MnFe₃ (Cmmm, no. 65) by GGA-PBE (remark: doubtful: it includes the strain energy of another functional's geometry) → E_form 0.2 eV per atom
Sn₅Ge₁₁ (P3m1, no. 156), at a pressure of 1 GPa by r²SCAN → lattice constant a 4.189 Å, unit-cell parameter c 27.50 Å, volumetric mass density 5.532 g/cm3, mean NN distance 2.514 Å, shortest bond length from Sn to its first coordination sphere 2.594 Å, largest Sn–ligand distance in the first coordination shell 2.824 Å
TaSe2, sheet by GGA-PBEsol → work function Φ 5.4 eV
tetragonal BaNi₂As₂, at a pressure of 16 GPa by GGA-PBEsol → mean atomic volume 16 Å^3/atom
Cs₂SnBr₃I₃ (Fmm2, no. 42) by GGA-PBEsol → mean atomic volume 39 Å^3/atom
TaMoSe₄ (P6̄m2, no. 187) by rSCAN → electronic density of states near the Fermi level (within about 0.2 eV) 0.409 states/eV per atom
L12 AuNi₃ by GGA-PBE → mean atomic volume 13 Å^3/atom
Sc3InAl2N6 (P4mm) by PET-MAD-S 1.6 (machine-learned potential) (remark: without LO-TO splitting) → highest optical phonon frequency at Γ 814 cm⁻¹